At the PBEsol+DMFT level, a thin film exposing the (100) face of strontium copper arsenide (SrCu₂As₂) (roughly 11 angstroms thick, using the ordered phase's crystallographic axes, outermost copper atoms replaced by palladium) shows a largest paramagnetic-state d-shell local moment at long times of 0.020 Bohr magnetons, a highest instantaneous on-site magnetic moment of the d electrons of 0.748 Bohr magnetons and a quasiparticle mass enhancement factor m*/mb of 1.006.
At the PBEsol+DMFT level, the Sc-Fe-Al compound ScFe₂Al₄ [No. 139] shows a largest paramagnetic-state d-shell local moment at long times of 1.229 Bohr magnetons and a highest instantaneous on-site magnetic moment of the d electrons of 2.047 Bohr magnetons.